{"formula": "As₂Se₃ (amorphous)", "case": "one NO molecule", "xc": "rev-vdW-DF2 on r2SCAN+rVV10 geometries", "remark": "not checked against measurements; a learned potential made the glass; the search can miss sites where the gas takes an electron or reacts", "E_sol (most stable site, vs. free gas, < 0 if bound, median of 5 cells) [eV]": -0.37}
{"formula": "GeS₂ (amorphous)", "case": "one CH4 molecule", "xc": "r2SCAN+rVV10", "remark": "not checked against measurements; a learned potential made the glass", "E_sol (most stable site, vs. free gas, < 0 if bound, median of 5 cells) [eV]": -0.29, "median solution energy over 5 cells with zero-point correction (most favourable site in each, relative to the free gas, negative if bound) [eV]": -0.25}